First-principles data

[ωB97X-D3(BJ)] reactant complex (RC) of the protolysis AlCl3(g) + HCOOH(g) → Al(HCOO)Cl2(g) + HCl(g), singlet spin state: H–Cl separation for the bond created by the reaction = 2.02 Å, Mayer bond order of the new H–Cl bond made by the reaction = 0.18
[ωB97X-D3(BJ)] first-order saddle point on the gas-phase reaction path from WCl5 + Si(OH)(OSiH3)3 to W(OSi(OSiH3)3)Cl4 + HCl, doublet path; second reactant: a molecular model of a lone silanol; surface modeled: silica: H-Cl distance (forming bond) = 1.49 Å, MBO of the forming H–Cl bond = 0.60
[ωB97X-D3(BJ)] reactant complex (RC) of the protolysis MoO2Cl2(g) + CH3OH(g) → MoO2(CH3O)Cl(g) + HCl(g), singlet spin state: H–Cl separation for the bond created by the reaction = 2.59 Å, Mayer bond order of the new H–Cl bond made by the reaction = 0.00
[ωB97X-D3(BJ)] reactant complex (RC) of the protolysis SnCl4(g) + N2H4(g) → Sn(NH2NH)Cl3(g) + HCl(g), singlet spin state: H–Cl separation for the bond created by the reaction = 2.67 Å, Mayer bond order of the new H–Cl bond made by the reaction = 0.04
[ωB97X-D3(BJ)] transition state for the gas-phase silylation reaction GeCl4 + SiH2Cl2 → GeCl3SiHCl2 + HCl, singlet PES: H-Cl distance (forming bond) = 1.68 Å, MBO of the forming H–Cl bond = 0.33
[ωB97X-D3(BJ)] the transition state of the gas-phase protolysis GeCl4 + HI → GeCl3I + HCl, singlet path: H-Cl distance (forming bond) = 1.49 Å, MBO of the forming H–Cl bond = 0.53
[ωB97X-D3(BJ)] reactant complex of the gas-phase protolysis MoO2Cl2 + (CH3)2NNH2 → MoO2(CH3N(CH3)NH)Cl + HCl, singlet spin state: H–Cl separation for the bond created by the reaction = 2.49 Å, Mayer bond order of the new H–Cl bond made by the reaction = 0.04
[ωB97X-D3(BJ)] reactant complex (RC) of the protolysis SnCl2(g) + HCOOH(g) → Sn(HCOO)Cl(g) + HCl(g), singlet spin state: H–Cl separation for the bond created by the reaction = 2.07 Å, Mayer bond order of the new H–Cl bond made by the reaction = 0.16
[ωB97X-D3(BJ)] transition state for protolytic elimination of HCl from TaCl5 + (CH3)2NNH2 to form Ta(CH3N(CH3)NH)Cl4 in the gas phase, singlet PES: H-Cl distance (forming bond) = 1.46 Å, MBO of the forming H–Cl bond = 0.63
[ωB97X-D3(BJ)] pre-reactive complex for HfCl4 + Si(OH)(OSiH3)3 → Hf(OSi(OSiH3)3)Cl3 + HCl (gas phase), singlet; second reactant: a molecular model of a lone silanol; surface modeled: silica: H–Cl separation for the bond created by the reaction = 2.66 Å, Mayer bond order of the new H–Cl bond made by the reaction = 0.00
[ωB97X-D3(BJ)] TS of the protolysis WO2Cl2(g) + N2H4(g) → WO2(NH2NH)Cl(g) + HCl(g), singlet PES: H-Cl distance (forming bond) = 1.44 Å, MBO of the forming H–Cl bond = 0.68
[ωB97X-D3(BJ)] transition state of the gas-phase silylation Ti(N(CH3)2)2Cl2 + SiH4 → Ti(N(CH3)2)2(SiH3)Cl + HCl, singlet PES: H-Cl distance (forming bond) = 1.41 Å, MBO of the forming H–Cl bond = 0.61
[ωB97X-D3(BJ)] the reactant complex of the gas-phase protolysis AlCl3 + (CH3)2NNH2 → Al(CH3N(CH3)NH)Cl2 + HCl, singlet: H–Cl separation for the bond created by the reaction = 2.77 Å, Mayer bond order of the new H–Cl bond made by the reaction = 0.03
[ωB97X-D3(BJ)] transition state for the gas-phase silylation reaction WO2Cl2 + SiH4 → WO2(SiH3)Cl + HCl, singlet PES: H-Cl distance (forming bond) = 1.46 Å, MBO of the forming H–Cl bond = 0.54
[ωB97X-D3(BJ)] pre-reactive complex in the gas-phase reaction of TaCl5 with (CH3)2NNH2 forming Ta(CH3N(CH3)NH)Cl4 and HCl, singlet spin state: H–Cl separation for the bond created by the reaction = 2.64 Å, Mayer bond order of the new H–Cl bond made by the reaction = 0.00
[ωB97X-D3(BJ)] the transition state of the gas-phase protolysis SiH2Cl2 + (CH3)2NNH2 → SiH2ClNHN(CH3)2 + HCl, singlet path: H-Cl distance (forming bond) = 1.69 Å, MBO of the forming H–Cl bond = 0.47